First-principles data

Q: What does DFT-PBEsol give for a neutral aluminum-on-gallium antisite in GaAl2P2As (Imm2) (relative to the pure elements, supercell of 30 atoms)?
A: The defect formation enthalpy ΔHf is -0.30 eV.

Q: What does SevenNet-l3i5 (machine-learned potential) give for a neutral Te vacancy (site 3 of 3) in WMoSTe3 (P3m1) (24-atom cell, from the pure elements) (remark: doubtful: it includes the strain energy of another functional's geometry)?
A: The defect formation enthalpy ΔHf is 1.53 eV.

Task: estimate the PET-OMAD-S (machine-learned potential) result for a neutral vacant platinum site in TiPtS4 (P-3m1) (relative to the pure elements, supercell of 24 atoms) (remark: doubtful: it includes the strain energy of another functional's geometry).
Answer: defect formation enthalpy ΔHf 3.98 eV

Task: estimate the SevenNet-l3i5 (machine-learned potential) result for a neutral vacant tungsten site in tetragonal WSi2 (I4/mmm) (27-atom host supercell, W-rich regime).
Answer: defect formation enthalpy ΔHf 2.86 eV